{"formula": "NbCrN2", "sg": "P-6m2", "xc": "PBEsol", "density of states within about 0.2 eV of the Fermi level [states/eV per atom]": 0.687, "mean Fermi velocity [10⁵ m/s]": 2.496, "spin polarisation near the Fermi level [%]": 21.33, "largest spin moment on one atom [μB]": 0.380}
{"formula": "orthorhombic tridymite (SiO2)", "sg": "C222_1", "case": "+2% strain along the [010] axis, no transverse cell relaxation", "experimental value": "SiO2 (amorphous): electron mass = 0.5 m_e (film, tunnelling effective mass, thermally grown thin oxide, Fowler-Nordheim tunnelling)", "xc": "PBE", "mean electron mass [electron masses]": 0.56}